{"formula": "hydroxylated α-Al2O3(0001), with 15.3 bridging OH per nm²", "case": "C atom (in C4H12NSi; bonded to 2 H, N and C; one of 2 alike) of the adsorbed product of the step O-H* + SiH2(NEt2)2 → O-SiH2(NEt2)* + HNEt2, coverage 0.73 per nm²", "xc": "r²SCAN on r²SCAN+rVV10 geometries", "remark": "the product may have lower forms", "C Bader charge (ground state) [e]": 0.34, "C Bader charge (core-hole state, incl. hole charge) [e]": -0.74, "gain in QTAIM electron population of the adsorbate due to the core hole (exaggerates the charge transfer)": 0.10, "initial-state C 1s CLS range over like atoms (max − min) [eV]": 0.08}
{"formula": "wurtzite GaN with Sc on 50% of the cation sites", "case": "(0001) film at 0% biaxial strain, one quasi-random Ga24Sc24N48 cell", "xc": "PBEsol", "remark": "not checked against measurements", "a-axis lattice parameter [Å]": 3.380, "cell length c [Å]": 5.090}
{"formula": "glassy InGaZnO₄", "case": "O atom (bonded to 2 In and 1 Zn; 3.47 Å from the defect) at interstitial H (charge -1; as H on metal; nearest metals Zn at 1.6 Å, Zn at 1.7 Å, Zn at 3.0 Å, Ga at 3.1 Å and Zn at 3.2 Å)", "xc": "HSE06 on r²SCAN geometries", "remark": "such values missed their lab check; a learned potential made the glass; usually not the lowest form at this charge", "¹⁷O quadrupole coupling C_Q (eQV_zz/h) [MHz]": 3.39}
{"formula": "homogeneous gas reaction in which TaCl₅ and SiH₂Cl₂ swap ligands to yield TaHCl₄ and SiHCl₃", "xc": "ωB97M-V//ωB97X-D3(BJ)", "remark": "not checked against measurements", "reaction enthalpy ΔH_r (298 K) [kJ mol⁻¹]": 21.5, "ΔG_r at 1 bar and 100 °C [kJ mol⁻¹]": 17.7, "ΔG_r at 1 bar and 200 °C [kJ mol⁻¹]": 16.4, "ΔG_r at 1 bar and 300 °C [kJ mol⁻¹]": 15.1, "ΔG_r at 1 bar and 400 °C [kJ mol⁻¹]": 13.8}
{"formula": "interstitial H near the interface of amorphous SiO2 on amorphous InGaZnO4 (model 2)", "case": "0.4 Å into the amorphous SiO2 from interface 2, bonded to 1 O at charge +1, bonded to 1 Zn at charge -1", "xc": "HISS", "remark": "one site in one model; one charge is only metastable; its depth differs with its charge; the same calculation in HSE06 missed its lab check", "thermodynamic charge-state transition energy (+1/-1) measured from the valence band top of amorphous InGaZnO₄ [eV]": 3.92}
{"formula": "clean Cu(111)", "case": "ordered monolayer of the alkyne C8H6 (R-C≡CH → RCC* + ½ H2, R = phenyl), coverage 5.21 molecules nm⁻², 2 per surface cell", "xc": "BEEF-vdW on rev-vdW-DF2 geometries", "remark": "this kind of calculation missed its lab check; such changes were mostly too negative", "change in work function after coating (Δφ) [eV]": -1.69}
{"formula": "vacuum-separated HfO₂ (111) slab containing 3 cation layers and constructed from the monoclinic structure (space group P21/c)", "case": "in-plane lattice constants optimized, areas taken before relaxation, unpassivated", "xc": "r²SCAN+rVV10", "remark": "not checked against measurements; the k-mesh can miss a band edge", "electron affinity E_vac − E_C (bulk E_C, avg. of both faces) [eV]": 2.81}
{"formula": "adsorbed atomic F on Al-terminated RuAl(100) precovered with 4.7 × 10¹⁴ I atoms/cm²", "case": "cell cross-section 1.07 nm^2", "xc": "rev-vdW-DF2", "adsorbate net charge from Bader charge analysis [e]": -0.91, "change in work function due to adsorption [eV]": 0.18, "harmonic ν_max of the adsorbate [1/cm]": 559}
{"formula": "anion dissociation (MoSCl⁻ → MoS + Cl⁻, gas phase)", "xc": "ωB97M-V//ωB97X-D3(BJ)", "remark": "not checked against measurements", "ΔE of dissociation at 0 K [eV]": 2.90}
{"formula": "gaseous Si(nPr)Cl⁻", "case": "doublet, anion of: chloro(propyl)silicon", "xc": "ωB97X-D3(BJ)", "Hirshfeld atomic charge of Si [e]": -0.30, "Hirshfeld charge on the propyl ligand [e]": -0.34, "Hirshfeld atomic charge of Cl [e]": -0.35, "Si Hirshfeld spin population": 0.80, "Hirshfeld spin population on the propyl ligand": 0.12, "Cl Hirshfeld spin population": 0.07}
{"formula": "two-atom system of uncharged V and Ni in free space", "case": "most stable electronic state found within the spin-unrestricted approach", "xc": "scalar-relativistic Hartree-Fock", "remark": "unlike r2SCAN's", "N_α − N_β at R = 0.25 Å": 3}
{"formula": "gas-phase reaction V(NiPr2)4 → V(NiPr2)3 + NiPr2", "xc": "a collision-limit estimate on PBE0-D3(BJ)", "remark": "not checked against measurements", "maximum possible log10 k∞ at 200 °C, k∞ in s⁻¹": 1.5, "maximum possible log10 k∞ at 300 °C, k∞ in s⁻¹": 5.0, "maximum possible log10 k∞ at 400 °C, k∞ in s⁻¹": 7.5}
{"formula": "TiN(001)/m-HfO₂(010)/TiN(001) stack", "case": "N atom (bonded to 5 Ti at 2.09 to 2.15 Å and 1 La at 2.84 Å; bonded to the added La; in the electrode's outer plane) at La on Hf's site (2.8 Å into the monoclinic HfO2(010) from the electrode's outer plane) in a stack", "xc": "PBEsol ΔSCF on r²SCAN geometries", "remark": "atoms' shifts narrowly missed their lab check; one small model of the interface; the stack has a lower, rebuilt form", "E_B(N 1s) relative to E_F, calibrated to one measured peak [eV]": 397.04, "N 1s core-level shift relative to the mean binding energy inside the defect-free electrode [eV]": -0.23, "ΔE_init(N 1s) relative to the mean binding energy inside the electrode of the defect-free cell [eV]": -0.19, "ΔE_B(N 1s), final-state component, with zero at the mean line inside the electrode of the defect-free stack [eV]": -0.04}
{"formula": "gas-phase dissociative ionization e⁻ + MoCl2(OEt) → MoCl(OEt) + Cl⁺ + 2 e⁻", "xc": "r²SCAN-D4//ωB97X-D3(BJ)", "remark": "not checked against measurements", "0 K thermochemical threshold energy [eV]": 17.32}
{"formula": "GaN(0001) with three NH₂ and one NH₃ per four surface Ga atoms (one adsorbate on each)", "case": "band of the Ga-N stretch of NH3 bonded to Ga (3 modes per cell), supercell cross-section 1.0 nm²", "xc": "PBEsol", "remark": "not checked against measurements; the slab has an unscreened polarization field", "infrared intensity per cell for polarization perpendicular to the surface [km/mol]": 1.3}
{"formula": "Cu₂O(100) with 5.6×10¹⁴ cm⁻² bridging OH (copper native oxide model)", "case": "bis(ethylcyclopentadienyl)ruthenium adsorbed on a full inhibitor layer of acetylacetone (enol) (bound by Hacac + OH* → C5H7O2* + H2O; 2.8 per nm²), less one molecule per cell,, simulation cell cross-section 1.43 nm²", "xc": "r²SCAN+rVV10", "remark": "not checked against measurements", "non-dissociative adsorption energy (negative if bound) [eV]": -0.93}
{"formula": "AlCl₃⁺ + PH₃ + 2e⁻ channel in electron ionization of gas-phase AlCl₃(PH₃)", "xc": "r²SCAN-D4//ωB97X-D3(BJ)", "remark": "not checked against measurements", "0 K thermochemical threshold energy [eV]": 11.94}
{"formula": "an O vacancy in amorphous In-Ga-Zn oxide (In:Ga:Zn = 1:4:1)", "case": "174-atom sample no. 1", "xc": "DD-PBE0 + transition-state theory with r²SCAN prefactors", "remark": "a learned potential made the glass; not checked against measurements; corrected for the glass's own relaxation; a lower path may be missing", "log10 diffusion coefficient (cm²/s) of the defect with charge +2 at T = 100 °C": -33.8, "log10 diffusion coefficient (cm²/s) of the defect with charge +2 at T = 200 °C": -27.3, "log10 diffusion coefficient (cm²/s) of the defect with charge +2 at T = 300 °C": -23.0, "log10 diffusion coefficient (cm²/s) of the defect with charge +2 at T = 400 °C": -20.1}
{"formula": "clean (100)-oriented TiN surface", "case": "inhibitor layer of butyltrihydroxysilane (bound by Si(nBu)(OH)3 → SiC4H11O3* + ½ H2), simulation cell cross-section 1.78 nm²", "xc": "RPBE//r²SCAN+rVV10", "remark": "r2SCAN+rVV10 missed its lab check on layers' densities and losses; its electronic state is in doubt", "ΔE_rxn per added molecule, 3.9 → 4.5 nm⁻² [eV]": -1.43, "ΔE_rxn per added molecule, 4.5 → 5 nm⁻² [eV]": 0.94, "ΔE_rxn per added molecule, 5 → 5.6 nm⁻² [eV]": 0.91}
{"formula": "short-circuited VN(111)/ZrO₂(001)/VN(111) capacitor with a polar Pca2_1 film and N-terminated electrodes", "case": "8 cation layers, rock-salt VN strained to match the film, abrupt interfaces, single domain, polarization referenced to cubic fluorite", "xc": "LDA on r²SCAN+rVV10 geometries", "remark": "the same calculation in r2SCAN+rVV10 missed its lab check; the electrode is strained by up to 5.0%; an electrode reconstructed; includes any change in the interface's bonding", "n-type SBH difference between polarization states (away from minus toward the electrode) [eV]": -0.44}
{"formula": "reaction NiCp(NO)* → Ni(cyclo[CCHCHCHCH])(NO)* + H* on Si-terminated NiSi2(111)", "xc": "harmonic transition-state theory on optB88-vdW//rev-vdW-DF2", "remark": "the same calculation in rev-vdW-DF2 missed its lab check on barriers; the barrier may be too low, as DFT didn't follow the whole path", "lg(k_fwd/s⁻¹) at 200 °C": 0.4, "lg(k_fwd/s⁻¹) at 300 °C": 2.6, "lg(k_fwd/s⁻¹) at 400 °C": 4.1, "log10(k_rev/s⁻¹) at 300 °C, per site at unit coverages": 0.0, "reactive sticking coefficient at 300 °C (log10)": -0.3}
{"formula": "gaseous Cu(CO)2⁺", "case": "singlet, cation of: dicarbonylcopper", "xc": "ωB97X-D3(BJ)", "distance from central Cu to ligand C [Å]": 1.935, "C–Cu–C interatomic angle [degrees]": 180}
{"formula": "clean Mo(110)", "case": "C atom (bonded to H and 2 C, and to 2 Mo of the surface) of intact adsorbed aniline, θ = 0.89 nm⁻²", "xc": "RPBE ΔSCF on r²SCAN+rVV10 geometries", "remark": "not checked against measurements", "C 1s binding energy shift vs. gaseous aniline (reference C bonded to H and 2 C, bond lengths to non-H atoms 1.39 and 1.39 Å) after adding the work function of the surface without the adsorbate [eV]": -0.90}
{"formula": "CHCHCHC* → CHCHC* + CH* on Ru(101̄1)", "xc": "rev-vdW-DF2", "carbon–carbon distance in the transition structure (bond being broken) [Å]": 1.90, "magnitude of the imaginary frequency at the transition state in the rigid-slab approximation [1/cm]": 439, "net adsorbate charge at the transition state from Bader analysis [e]": -1.13, "ZPE difference between transition state and initial state [eV]": -0.05}